PET-OMat-S (machine-learned potential) gives a neutral K monovacancy in KPb2 intermetallic (Fd-3m, No. 227) (supercell of 24 atoms, under potassium-rich conditions) a formation energy E_f of 0.99 eV.
GGA-PBE predicts that a neutral Al-on-In antisite in Sc2InAl2N5 (R3m) (40-atom cell, from the pure elements) (remark: doubtful: it includes the strain energy of another functional's geometry) has a formation energy E_f of -3.09 eV.
r²SCAN predicts that neutral antisite Na on the Ga sublattice in sodium gallium selenide NaGaSe2 (I4/mcm, No. 140) (32-atom supercell, referenced to the pure elements) has a formation energy E_f of 2.20 eV.
r²SCAN predicts that a neutral P monovacancy (site 6 of 6) in indium gallium phosphide In2GaP3 (P3m1, No. 156) (36-atom supercell, referenced to the pure elements) has a formation energy E_f of 3.63 eV.
r²SCAN predicts that neutral antisite Ge on the Sn sublattice in SnGeO4 (Cmmm, No. 65) (24-atom supercell, referenced to the pure elements) has a formation energy E_f of 0.31 eV.
SCAN predicts that neutral antisite Pt on the Sc sublattice in CaScPt4 intermetallic (F-43m, No. 216) (24-atom supercell, referenced to the pure elements) (remark: doubtful: it includes the strain energy of another functional's geometry) has a formation energy E_f of 3.21 eV.
MACE-MPA-0 (machine-learned potential) predicts that neutral antisite S on the Se sublattice (site 3 of 5) in Cd6SSe5 (P3m1, No. 156) (36-atom supercell, referenced to the pure elements) has a formation energy E_f of 0.00 eV.
GGA-PBE gives a neutral Si self-interstitial in Si (I41/amd, No. 141) (+1% biaxial (001) strain, 32-atom supercell, elemental reference states) a formation energy E_f of 3.69 eV.
GGA-PBEsol predicts that a neutral W monovacancy in tantalum tungsten silicide TaWSi4 (C2/m, No. 12) (36-atom supercell, referenced to the pure elements) has a formation energy E_f of 3.94 eV.
DFT-LDA gives the neutral H interstitial in niobium selenide NbSe2 (P63/mmc, No. 194) (supercell of 24 atoms, under niobium-rich conditions) (remark: doubtful: it includes the strain energy of another functional's geometry) a formation energy E_f of -1.04 eV.
PET-OMat-S (machine-learned potential) predicts that neutral antisite Sc on the Si sublattice in scandium iridium silicide Sc4Ir7Si6 (Im-3m, No. 229) (34-atom supercell, referenced to the pure elements) has a formation energy E_f of 1.16 eV.
PET-MAD-S 1.6 (machine-learned potential) predicts that a neutral C interstitial in RuCuAl2 (P4/mmm) (32-atom cell, from the pure elements) has a formation energy E_f of 2.90 eV.
AM05 predicts that a neutral Ga monovacancy in gallium aluminum phosphide GaAlP2 (P-4m2, No. 115) (32-atom supercell, referenced to the pure elements) (remark: doubtful: it includes the strain energy of another functional's geometry) has a formation energy E_f of 4.61 eV.
GGA-PBEsol predicts that a neutral Zn monovacancy (site 3 of 4) in 8H-ZnS (supercell of 48 atoms, under sulfur-rich conditions) has a formation energy E_f of 2.49 eV.
GGA-PBEsol gives a neutral Sn monovacancy in cubic Nb3Sn (supercell of 32 atoms, under tin-rich conditions) a formation energy E_f of 4.73 eV.
WC predicts that a neutral Sb monovacancy in cuprostibite (Cu2Sb) (supercell of 24 atoms, under antimony-rich conditions) (remark: doubtful: it includes the strain energy of another functional's geometry) has a formation energy E_f of 2.23 eV.
GGA-PBEsol gives a neutral Nb monovacancy in NbSiAs (P4/nmm, No. 129) (24-atom supercell, referenced to the pure elements) a formation energy E_f of 3.89 eV.
GGA-PBE predicts that a neutral O monovacancy (site 1 of 2) in HfZrSi2O8 (I-4m2, No. 119) (36-atom supercell, referenced to the pure elements) (remark: doubtful) has a formation energy E_f of 5.65 eV.
GGA-PBEsol gives a neutral H interstitial in GeSi2 (C2/m) (36-atom cell, Si-rich) (remark: doubtful: it includes the strain energy of another functional's geometry) a formation energy E_f of 1.18 eV.
GGA-PBEsol predicts that neutral antisite Ga on the Te sublattice in CaGa2GeTe (P63mc, No. 186) (30-atom supercell, referenced to the pure elements) (remark: doubtful: it includes the strain energy of another functional's geometry) has a formation energy E_f of 1.58 eV.
SevenNet-0 (machine-learned potential) gives neutral antisite Ga on the Al sublattice (site 1 of 3) in gallium aluminum nitride GaAl3N4 (P3m1, No. 156) (32-atom supercell, referenced to the pure elements) a formation energy E_f of 1.86 eV.
PET-OMat-S (machine-learned potential) predicts that a neutral Sc-on-In antisite in ScInO3 (R32) (40-atom cell, from the pure elements) has a formation energy E_f of -4.93 eV.
GGA-PBEsol gives a neutral Al-on-Ru antisite in RuCu2Al6 (P-3m1) (36-atom cell, from the pure elements) a formation energy E_f of 1.10 eV.
GGA-PBEsol predicts that a neutral Mg monovacancy in MgB2Si2 (P21/c, No. 14) (30-atom supercell, referenced to the pure elements) has a formation energy E_f of 2.35 eV.